crystal & symmetry & case & expt. & theory & remark & result \\
\hline
Fe$_{3}$Ni & Pm$\bar{3}$m & lattice fixed to that of Fe$_{3}$Pt & - & r²SCAN & doubtful & Fermi velocity averaged over the Fermi surface 2.823 10⁵ m/s \\
YN & P-6m2 & - & - & r²SCAN & doubtful: it includes the strain energy of another functional's geometry & energy relative to the rock-salt phase 489.7 meV atom⁻¹ \\
rhombohedral BiFeO3 & R3c & at 5 GPa & BiFeO3 (rhombohedral R3c) at ambient pressure: highest zone-centre phonon 525 cm⁻¹ (bulk sample, E mode, Raman spectroscopy) & GGA-PBEsol & without LO-TO splitting & highest Γ-point phonon frequency 586 cm^-1 \\
C$_{5}$Hf$_{3}$Nb$_{3}$ & Cm & - & - & MACE-MPA-0 (machine-learned potential) & - & Voigt–Reuss–Hill shear modulus 143.5 GPa; Young's modulus (Voigt–Reuss–Hill average) 358.8 GPa \\
AsBa$_{2}$NbO$_{6}$ & P4/mmm & - & - & MACE-MPA-0 (machine-learned potential) & - & Voigt–Reuss–Hill shear modulus 62.80 GPa; Young's modulus (Voigt–Reuss–Hill average) 159.4 GPa; elastic constant C$_{11}$ 229.1 GPa; elastic constant C$_{12}$ 72.10 GPa; elastic constant C$_{13}$ 75.61 GPa; elastic constant C$_{33}$ 150.5 GPa \\
Bi$_{4}$IO$_{4}$P & C2/m & - & - & mBJ & - & effective mass of electrons 0.23 m_0 \\
LiO$_{5}$PV & Aem2 & - & - & PBE+U & - & volume per atom 11 Å³/atom \\
BiCuTe$_{2}$ & R3m & - & - & PET-OMat-S (machine-learned potential) & - & volume per atom 33 Å³/atom \\
Cl$_{2}$FeN$_{2}$V & P$\bar{6}$m2 & - & - & rev-vdW-DF2 & - & calculated band-gap energy 0.0 eV \\
FeMnPt$_{6}$ & P4/mmm & - & - & PET-OMat-S (machine-learned potential) & - & frequency of the lowest Γ-point optical mode (negative values denote imaginary frequencies) 75.61 cm^-1 \\
Hf$_{2}$S$_{2}$Se$_{4}$Zr & - & nanosheet, ΔL/L$_{0}$ = +2.25% along the in-plane direction orthogonal to a shortest lattice vector, other dimensions clamped & - & r²SCAN+rVV10 & doubtful & E$_{vac}$ − E$_{CBM}$ 5.0 eV \\
Bi$_{2}$Th & P4/nmm & at 4 GPa & - & GGA-PBEsol & - & frequency of the lowest Γ-point optical mode (negative values denote imaginary frequencies) 42.82 cm^-1 \\